crystal  case  method  remark  result
PO adsorbed on the Ru(0001) surface  -  rev-vdW-DF2  -  closest P(ads)–Ru(surf) contact 2.32 Å; d(O–P) in the adsorbate 1.49 Å
Si  point defect Cr(Si), charge 0, spin 1, about Td symmetry, nucleus: Si with 4 Si at 2.35 to 2.36 Å, 5.95 Å from the atom with the most spin, mean of 12 alike  HSE06  may be spin-contaminated; the isotropic part lacks core polarization  ²⁹Si HFC Axx (principal value of smallest magnitude) 3.81 MHz; median-magnitude eigenvalue of A(²⁹Si) 3.94 MHz; ²⁹Si HF tensor principal value Aii (largest in magnitude) 7.20 MHz
gas-phase ion-pair formation e⁻ + AlH2(NEtMe) → AlH2⁻ + NEtMe⁺ (rearranged) + e⁻  -  CCSD(T)//ωB97X-D3(BJ)  not checked against measurements  thermodynamic threshold energy at 0 K 8.20 eV
D8m W5Si3  -  r2SCAN + Boltzmann transport  this method missed its lab check; the mean free path is too short for Boltzmann transport to be reliable  a-axis phonon-limited resistivity at 673 K 108 μΩ-cm; electrical resistivity due to phonon scattering at 673 K, current along c 131 μΩ-cm; direction-averaged phonon-limited resistivity at 673 K 115 μΩ-cm
gaseous Pt(OAc)⁺  cation of: (acetato)platinum  ωB97M-V//ωB97X-D3(BJ)  -  ground-state spin multiplicity (2S + 1) 1
a free-standing (001) film of 2 cation layers cut from polar orthorhombic (Pca21) ZrO2  polar axis c, with 2 × (O replaced by 2 F) on each face per 27 Å² cell, faces named by its polarization as cut  r2SCAN+rVV10  not checked against measurements; the film left that phase as it relaxed, and what it became depends on the search  surface excess energy per unit area, averaged over the top and bottom surfaces and referenced to the crystal and free HF and H2O at 0 K -1.441 J m-2; energy above the monoclinic bulk (space group P21/c), with HF and H2O referenced to the free molecules at 0 K -1165.9 meV per cation; ΔE_vac (P+ surface minus P− surface) 0.00 eV
PO adsorbed on the Pt(111) surface  -  r2SCAN+rVV10//rev-vdW-DF2  the same calculation in rev-vdW-DF2 missed its lab check  E_f [H2O(g)/PH3(g)/H2(g) reference] -2.58 eV
aqueous cleavage of the B-O bond of B(OH)2-OSi(OH)3 (a cluster model of borosilicate glass) by HF with H3PO4  with 3 extra water molecules treated explicitly, 1 mol L⁻¹ preassembled etchant, via an associative pathway  PBE0-D3(BJ)/SMD//B3LYP-D4  this method missed its lab check  Gibbs free energy of the reactant complex relative to the separated reactants at 25 °C 14.8 kJ mol⁻¹; ΔG of TS1 for B-F bond formation at 25 °C with respect to the separate reactants 38.1 kJ mol⁻¹; free-energy difference at 25 °C (first intermediate, an adduct, minus separated reactants) 14.6 kJ mol⁻¹; G_rel of the 2nd TS (H transfer, 25 °C, reference: reactants at infinite separation) 22.3 kJ mol⁻¹; G(INT2, adduct) − G(separated reactants) at 25 °C 26.5 kJ mol⁻¹; Gibbs free energy change from the isolated reactants to transition state 3 (boron–oxygen bond scission) at 25 °C 46.6 kJ mol⁻¹